Calculated properties

RPBE//rev-vdW-DF2 run on Langmuir–Hinshelwood step N2H4* + O* → NH2NH* + OH* on the (110) surface of Mo precovered with 10.7 O per nm², surface cell area 1.12 nm² (remark: the layer has a lower arrangement that the search missed; the layer rearranges into a higher form than its reference, and a lower one may exist) finished: activation barrier from the separately adsorbed reactants = 1.60 eV, reverse activation barrier from the separately adsorbed products = 1.69 eV, energy of the transition state less that on the clean surface, both relative to the gas = 1.35 eV
rev-vdW-DF2 run on H transfer from adsorbed CH3OH to adsorbed acac, giving Hacac* + CH3O*, on Ru(10-15), Hacac: acetylacetone (enol), acac: acetylacetonate (remark: this method missed its lab check; a lower minimum lies just before the saddle) finished: activation barrier from the separately adsorbed reactants = 0.29 eV
rev-vdW-DF2 run on reaction Rh(hfac)(CO)2* + O* → Rh(CF3C(O)CC(CF3)O)(CO)2* + OH* on Rh(111), hfac: hexafluoroacetylacetonate (remark: this method missed its lab check) finished: activation barrier from the separately adsorbed reactants = 1.87 eV